hybrid DFT (HSE06) run on 4H-carborundum, B replacing Si paired with an interstitial O atom, lowest formation energy configuration for each q (remark: not checked against measurements) finished: ΔE^f (q = 0, hydrostatic, ΔV/V0 = -1.5%) = 120 meV, ΔE^f (q = 0, hydrostatic, ΔV/V0 = +1.5%) = -121 meV, formation energy at -2% (001) biaxial strain relative to the unstrained crystal, q = 0 = 273 meV, formation energy at +2% (001) biaxial strain relative to the unstrained crystal, q = 0 = -282 meV, change in defect formation energy at -1% strain under uniaxial stress along [100] for charge state 0, most favorable orientation = -81 meV, change in defect formation energy at +1% strain under uniaxial stress along [100] for charge state 0, most favorable orientation = -129 meV
hybrid DFT (HSE06) run on m-hafnium(IV) oxide, Cu replacing Hf, lowest formation energy configuration for each q (remark: not checked against measurements) finished: change in charged-state formation energy at EF = VBM, q = -3, hydrostatic ΔV/V = -1.5% = 182 meV, change in charged-state formation energy at EF = VBM, q = -3, hydrostatic ΔV/V = +1.5% = -160 meV, strain-induced shift in formation energy under -2% in-plane biaxial strain on (001), q = -3, EF = E_VBM = 502 meV, strain-induced shift in formation energy under +2% in-plane biaxial strain on (001), q = -3, EF = E_VBM = -441 meV, formation energy relative to the unstrained crystal at -1% strain under [100] uniaxial stress, charge -3, Fermi energy at the valence band edge = 153 meV, formation energy relative to the unstrained crystal at +1% strain under [100] uniaxial stress, charge -3, Fermi energy at the valence band edge = -162 meV